Calculated properties

compound & system & functional & minimum Er–As interatomic distance in charge state 0 [Å] & magnitude of the Er displacement from its lattice site for defect charge 0 [Å] \\
\hline
luzonite Ga$_{0.75}$Al$_{0.25}$As & erbium substitutional on aluminum (ErAl), alloy with an ordered atomic arrangement & hybrid DFT (HSE06) & 2.71 & 0.03 \\